Simulation summary

- AlTi2N [No. 194], bound C–vacancy pair, with the vacancy on the Ti site,, C coordinated by 3 Al and 3 Ti: r2SCAN vibrational energy ħω of C in the fixed host (lowest of three modes) 62 meV, vibrational energy ħω of C in the fixed host (middle of three modes) 67 meV, vibrational energy ħω of C in the fixed host (highest of three modes) 67 meV